trigonal Ta$_2$N (P-31m, No. 162), Sr on the Ta site, sublattice concentration 1/18 by r2SCAN -> density of states within about 0.4 eV of the Fermi level 0.307 states/eV per atom
monoclinic Nb$_2$W$_2$S$_5$Se$_3$ (Cm, No. 8), neutral S vacancy (site 5 of 5), simulation box of 24 atoms by rVV10 (remark: doubtful: the average over energy may be far from the value at the Fermi level itself, and can even change the other way) -> density of states within about 0.4 eV of the Fermi level 0.253 states/eV per atom